Simulation summary

## B3 AlP(110) surface, 13.6 Å thick film
DFT (PBE) results
surface energy per unit area: 0.89 J m-2

## Co2NiPd(110) surface in Pmmm, 4.2 Å thick film
DFT (PBE) results
remark: doubtful: it includes the strain energy of another functional's geometry
surface energy per unit area: 1.86 J m-2

## NbNiSi(110) surface in F-43m, 3.9 Å thick film
DFT (LDA) results
surface energy per unit area: 2.37 J m-2

## Ni3C in R-3c, (10-10) surface, 5.2 Å film
DFT (LDA) results
remark: doubtful: it includes the strain energy of another functional's geometry
surface energy per unit area: 2.96 J m-2

## AlO4ScZn(11-20) surface in R3m, 6.4 Å thick film
SevenNet-l3i5 (machine-learned potential) results
surface energy per unit area: 1.07 J m-2

## tetra-auricupride (AuCu), (110) facet, 6.2 Å thick film
DFT (r2SCAN) results
remark: doubtful: it includes the strain energy of another functional's geometry
surface energy per unit area: 1.32 J m-2

## Si2N2O in Cmc21, (010) surface, 5.5 Å film
PET-OMat-S (machine-learned potential) results
surface energy per unit area: 2.03 J m-2

## Ni3Sb2Sn2(110) surface in C2/m, 11.3 Å thick film
DFT (r2SCAN) results
remark: doubtful: it includes the strain energy of another functional's geometry
surface energy per unit area: 0.82 J m-2

## CuPt-ordered In0.5Ga0.5Sb(11-20) surface, 8.9 Å thick film
PET-MAD-S 1.6 (machine-learned potential) results
surface energy per unit area: 0.47 J m-2

## dhcp Al(0001) surface in P63/mmc, 7.1 Å thick film
DFT (LDA) results
surface energy per unit area: 0.94 J m-2
observed: Al (Fm-3m): mean surface energy 1.14 J/m² (at 23-32% of melting temperature, possibly oxidized surface, void annealing)

## CdPbSSe(11-20) surface in R3m, 8.2 Å thick film
vdW-DF-C09 results
remark: doubtful: it includes the strain energy of another functional's geometry
surface energy per unit area: 0.64 J m-2

## Li2N2Sn(10-11) surface in P-3m1, 5.0 Å thick film
DFT (PBEsol) results
surface energy per unit area: 1.00 J m-2